Simulation summary

| Compound | Space group | Theory | Result |
|---|---|---|---|
| Y₃Ga₅SiO₁₄ | P3 | r²SCAN | electron effective mass for density of states calculations 0.40 mₑ; effective density of states in the conduction band at room temperature 6.3e+18 cm⁻³; energy distance from the lowest conduction band to the next 1.49 eV; effective mass (holes) 6.8 mₑ; effective hole mass for density of states calculations 14 mₑ; effective density of states for holes at room temperature 1.3e+21 cm⁻³ |
| Ho₂Sn₂O₇ (holmium stannate) | Fd3̄m | r²SCAN | ⟨q_Bader⟩(Ho) 2.25 e; ⟨q_Bader⟩(Sn) 2.58 e; ⟨q_Bader⟩(O) -1.38 e |
| Nb₃WCr₈ | P3m1 | r²SCAN | mean Nb Bader volume 14.5 Å^3; mean W Bader volume 18.6 Å^3; mean Cr Bader volume 12.7 Å^3 |
| TbNi₂B₂C | I4/mmm | r²SCAN | Tb 5d partial density of states at the Fermi level per eV per Tb atom 0.54; Ni 3d partial density of states at the Fermi level per eV per Ni atom 0.79; B 2p partial density of states at the Fermi level per eV per B atom 0.24; C 2p partial density of states at the Fermi level per eV per C atom 0.090 |
| perovskite NdTiO₃ | - | r²SCAN+U | neodymium 5d occupation number per atom 1.2; band center ε_5d − E_VBM of occupied Nd states -5.48 eV; titanium 3d occupation number per atom 2.1; band center ε_3d − E_VBM of occupied Ti states -3.67 eV; oxygen 2p occupation number per atom 5.0; band center ε_2p − E_VBM of occupied O states -4.95 eV |
| MnRh3Al2 | P-3m1 | r²SCAN | R at λ = 450 nm 46 %; R at λ = 550 nm 49 %; R at λ = 633 nm 49 %; R at λ = 650 nm 49 % |
| ZrMnCoP₂ | I4̄m2 | r²SCAN | incompressibility 213 GPa |
| Hf₂Pd₉Al | P4/mmm | r²SCAN | real part ε1 of the complex permittivity for 633 nm light 16; dielectric loss factor ε″ at 633 nm wavelength 38 |